{"formula": "hexagonal zirconium gallium nitride Zr3GaN2", "sg": "P63/mmc, no. 194", "case": "Pb on the Ga site, 1 in 6", "xc": "GGA-PBEsol", "density of states within about 0.4 eV of the Fermi energy [states/eV per atom]": 0.432}
{"formula": "rhombohedral magnesium cadmium zinc telluride MgCd2Zn4Te7", "sg": "R3m, no. 160", "case": "neutral antisite Mg on the Zn sublattice (site 1 of 4), 42-atom cell, from the pure elements", "xc": "r2SCAN meta-GGA", "E_form [eV]": -1.0}
{"formula": "Pb5Se4Te", "sg": "I4/mmm", "xc": "HSE06 hybrid DFT", "mean atomic volume [A^3/atom]": 30}
{"formula": "rutile MgF2", "sg": "P42/mnm", "case": "(100) surface, 13.9 Å film", "xc": "r2SCAN+D4", "IP [eV]": 10.0}
{"formula": "Sn2GeSi9", "sg": "P3m1", "case": "As substituting for Ge, 1 in 4", "xc": "HSE06 hybrid DFT", "density of states within about 0.4 eV of the Fermi energy [states/eV per atom]": 0.128}
{"formula": "413 MAX phase Ti4AlN3", "xc": "r2SCAN+SOC", "calculated HOMO-LUMO gap [eV]": 0.000}
{"formula": "ordered In0.25Ga0.75Se", "case": "neutral In vacancy in a sheet, 32-atom cell", "xc": "DFT-LDA", "remark": "doubtful", "work function [eV]": 5.8}
{"formula": "(110)-oriented orthorhombic Ag2 Cd1 S2 Se2 Si1 surface", "sg": "Fmm2, no. 42", "case": "8.5 Å film", "xc": "GGA-PBEsol", "conduction band minimum below the vacuum level [eV]": 5.1}
{"formula": "TlOCl (thallium oxychloride)", "case": "I on the Cl site in a sheet, 1 in 8", "xc": "WC", "remark": "doubtful", "conduction band minimum below the vacuum level [eV]": 5.9}
{"formula": "orthorhombic hafnium rhodium silicide HfRhSi", "sg": "Pnma, no. 62", "xc": "r2SCAN meta-GGA", "lattice constant a [Å]": 6.490, "b lattice parameter [Å]": 3.898, "c-axis lattice parameter [Å]": 7.409, "calculated density [g/cm3]": 10.97, "average nearest-neighbor distance [Å]": 2.542, "closest atom–atom distance [Å]": 2.426}
{"formula": "(001)-oriented pyrite cobalt disulfide surface", "case": "10.8 Å film", "xc": "GGA-PBEsol", "average nearest-neighbor distance [Å]": 2.173, "film thickness t from the outermost nuclear positions [Å]": 9.412, "closest atom–atom distance [Å]": 2.160}
{"formula": "(110)-oriented tetragonal Al2 Ge1 Te1 surface", "sg": "I-42d, no. 122", "case": "14.8 Å film", "xc": "MS-PBEl", "conduction band minimum below the vacuum level [eV]": 4.2}
{"formula": "FeP4", "sg": "C2221", "case": "(110) surface, 8.9 Å film", "xc": "r2SCAN meta-GGA", "average nearest-neighbor distance [Å]": 2.161, "film thickness t from the outermost nuclear positions [Å]": 8.026, "closest atom–atom distance [Å]": 2.057}
{"formula": "rhombohedral Nb3Mo3CoAl intermetallic", "sg": "R3, no. 146", "case": "neutral Co vacancy, 32-atom cell, from the pure elements", "xc": "SevenNet-0 (machine-learned potential)", "E_form [eV]": 2.2}
{"formula": "orthorhombic Mg4La2PtPd intermetallic", "sg": "Amm2, no. 38", "xc": "GGA-PBEsol", "bulk elastic modulus [GPa]": 62}
{"formula": "(100)-oriented tetragonal Cl5 Fr2 Mo1 O1 surface", "sg": "I4mm, no. 107", "case": "3.6 Å film", "xc": "HSEsol", "max. atomic spin moment m_s [Bohr magnetons]": 0.479}
{"formula": "(100)-oriented tetragonal magnesium tin selenide Mg3SnSe4 surface", "sg": "I-42m, no. 121", "case": "15.4 Å film", "xc": "GGA-PBEsol", "work function [eV]": 5.2}
{"formula": "orthorhombic ordered In0.25Al0.75As", "sg": "Pmm2, no. 25", "xc": "r2SCAN meta-GGA", "Debye temperature from elastic wave velocities [K]": 353.2}
{"formula": "tetragonal HfIrRhSn intermetallic", "sg": "I-4m2, no. 119", "case": "Zr on the Hf site, 1 in 8", "xc": "GGA-PBEsol", "energy of substitution [eV]": 0.0}
{"formula": "(010)-oriented monoclinic nickel vanadium sulfide NiV2S4 surface", "sg": "C2/m, no. 12", "case": "4.8 Å film", "xc": "r2SCAN meta-GGA", "work function [eV]": 5.3}
{"formula": "hexagonal magnesium zinc nickel oxide Mg4ZnNi3O8", "sg": "P-6m2, no. 187", "xc": "r2SCAN meta-GGA", "remark": "doubtful: the cell and its end members may not have kept one structure", "MgZnO2–MgNiO2 mixing energy (P3m1 endmembers as reference) [meV per atom]": -37.61}
{"formula": "cubic FeCo7 intermetallic", "sg": "Fm-3m, no. 225", "case": "neutral antisite Fe on the Co sublattice (next to 12 Co), 32-atom cell, Fe-rich", "xc": "TM", "remark": "doubtful: it includes the strain energy of another functional's geometry", "E_form [eV]": 0.0}
{"formula": "cubic ruthenium zinc antimonide Ru9Zn7Sb8", "sg": "Fm-3m, no. 225", "xc": "r2SCAN meta-GGA", "ΔE_f [eV atom⁻¹]": -0.2}
{"formula": "trigonal Al1 As3 Ga5 N3", "sg": "P31m, no. 157", "xc": "BEEF-vdW", "density of states within about 0.4 eV of the Fermi energy [states/eV per atom]": 0.160}
{"formula": "Sc2S3", "sg": "P-3m1", "case": "sheet, 3 layers", "xc": "rev-vdW-DF2", "cleavage energy E_cl [J/m2]": 0.3}
{"formula": "tetragonal BaSr4Zn intermetallic", "sg": "P4/mmm, no. 123", "xc": "r2SCAN meta-GGA", "density of states within about 0.4 eV of the Fermi energy [states/eV per atom]": 1.144}
{"formula": "NbPt4Pd2", "case": "(110) film, about 11 Å thick (on the ordered crystal's own axes)", "xc": "r2SCAN meta-GGA", "work function [eV]": 5.1}
{"formula": "tetragonal Sc3CoIn2 intermetallic", "sg": "P4/mmm, no. 123", "case": "neutral antisite In on the Co sublattice, 24-atom cell", "xc": "HISS", "density of states within about 0.4 eV of the Fermi energy [states/eV per atom]": 0.330, "spin polarization near E_F [%]": 1.74, "net spin magnetization integrated over the cell [Bohr magnetons]": 1.77, "max. atomic spin moment m_s [Bohr magnetons]": 1.901}
{"formula": "monoclinic BaMoO4 (barium molybdate)", "sg": "C2/c, no. 15", "case": "Ir on the Mo site, 1 in 4", "xc": "optPBE-vdW", "net spin magnetization integrated over the cell [Bohr magnetons]": 1, "max. atomic spin moment m_s [Bohr magnetons]": 0.450, "median photon energy of the optical transitions [eV]": 6.752}
{"formula": "monoclinic Ag2 Mg1 S3 Si1 Te1", "sg": "Cm, no. 8", "xc": "GGA-PBEsol", "ΔE_f [eV atom⁻¹]": -0.5}
{"formula": "Mn2Rh3Ge", "case": "(010) film, about 13 Å thick (on the ordered crystal's own axes)", "xc": "GGA-PBEsol", "lattice constant a [Å]": 4.244, "b lattice parameter [Å]": 5.987, "average nearest-neighbor distance [Å]": 2.526, "out-of-plane distance between the outermost atoms [Å]": 10.78}
{"formula": "infinite-layer CaCuO2", "case": "Ir on the Cu site, 1 in 8", "xc": "r2SCAN meta-GGA", "density of states within about 0.4 eV of the Fermi energy [states/eV per atom]": 0.139, "spin polarization near E_F [%]": -55.87, "net spin magnetization integrated over the cell [Bohr magnetons]": 2.105}